## TaNbW₂ intermetallic (Pm)
revPBE results
density of states within about 0.4 eV of the Fermi level: 0.711 states/eV per atom

## Ca₃Au₈ intermetallic (Im-3m)
SCAN results
density of states within about 0.4 eV of the Fermi level: 0.383 states/eV per atom

## AgCu₆In₅ intermetallic (P3m1), pressurized to 4 GPa
r2SCAN results
density of states within about 0.4 eV of the Fermi level: 0.326 states/eV per atom

## Pb₂CGe (P3m1), pressurized to 1 GPa
rev-vdW-DF2 results
density of states within about 0.4 eV of the Fermi level: 0.382 states/eV per atom

## Au₂CuSn₃ intermetallic (C2/m), (001) in-plane biaxial strain of +1.5%
PBEsol results
density of states within about 0.4 eV of the Fermi level: 0.389 states/eV per atom

## Ti₄Co₃Ni₅Sn₄ intermetallic (P-43m)
LDA results
remark: doubtful: the average over energy may be far from the value at the Fermi level itself, and can even change the other way
density of states within about 0.4 eV of the Fermi level: 0.893 states/eV per atom

## zinc telluride (ZnTe) (Cmcm), lattice parameters set to FeTe values
PBEsol results
density of states within about 0.4 eV of the Fermi level: 0.226 states/eV per atom

## HfV3O8 (P2/m)
PBE results
density of states within about 0.4 eV of the Fermi level: 0.523 states/eV per atom
spin polarisation near the Fermi level: 98.21 %

## Al₃In₃N₄As₂ (P3m1), +1.5% biaxial strain parallel to (0001), zero out-of-plane strain
PBEsol results
density of states within about 0.4 eV of the Fermi level: 0.071 states/eV per atom
energy relative to the unstrained cell: 5.315 meV/atom
mean in-plane stress, positive in tension: 3.393 GPa

## NbW₂MoS₈ (niobium tungsten molybdenum sulfide) (P3m1), (0001) in-plane biaxial strain of -0.5%
r2SCAN+D3(BJ) results
density of states within about 0.4 eV of the Fermi level: 0.195 states/eV per atom
energy relative to the unstrained cell: 0.887 meV/atom
mean in-plane stress, positive in tension: -1.440 GPa

## Ta₂Al₃C₄ (tantalum aluminum carbide) (P6₃/mmc), pressurized to 10 GPa
PBEsol results
density of states within about 0.4 eV of the Fermi level: 0.135 states/eV per atom

## SnSTe (P3m1)
r2SCAN+rVV10 results
density of states within about 0.4 eV of the Fermi level: 0.400 states/eV per atom

## Ta₃Co₈Al intermetallic (R3m)
PBE results
density of states within about 0.4 eV of the Fermi level: 1.325 states/eV per atom
spin polarisation near the Fermi level: -22.94 %
largest spin moment on one atom: 0.506 μB

## PtSi (Pnma), on the lattice of NiSi
r2SCAN results
density of states within about 0.4 eV of the Fermi level: 0.184 states/eV per atom

## Ag₂In intermetallic (Pmm2)
SCAN results
density of states within about 0.4 eV of the Fermi level: 0.288 states/eV per atom

## HfWNb₂O₈ (hafnium tungsten niobium oxide) (Cmm2)
r2SCAN+rVV10 results
density of states within about 0.4 eV of the Fermi level: 0.415 states/eV per atom

## HfZrTa₂S₈ (hafnium zirconium tantalum sulfide) (P2/m)
r2SCAN+rVV10 results
density of states within about 0.4 eV of the Fermi level: 0.313 states/eV per atom

## Mo₂W₂SeTe₇ (Pm), shear strain of +6.75% between the [010] and [001] directions
LDA results
density of states within about 0.4 eV of the Fermi level: 0.315 states/eV per atom

## Pt₄S₃Se₅ (P3m1)
rev-vdW-DF2 results
density of states within about 0.4 eV of the Fermi level: 0.256 states/eV per atom

## MgAg (P3m1)
PBEsol results
remark: doubtful
density of states within about 0.4 eV of the Fermi level: 0.319 states/eV per atom

## CoMnSb (cobalt manganese antimonide) (I-4m2)
PBEsol results
remark: not the ground state
density of states within about 0.4 eV of the Fermi level: 0.856 states/eV per atom
largest spin moment on one atom: 3.221 μB

## Ta₃WC₄ (tantalum tungsten carbide) (P2/m)
PBEsol results
density of states within about 0.4 eV of the Fermi level: 0.328 states/eV per atom

## W₂MoCrC₄ (tungsten molybdenum chromium carbide) (Cm)
SCAN results
density of states within about 0.4 eV of the Fermi level: 0.223 states/eV per atom

## W₃TaS₂Se₆ (Pm)
PBEsol results
density of states within about 0.4 eV of the Fermi level: 0.256 states/eV per atom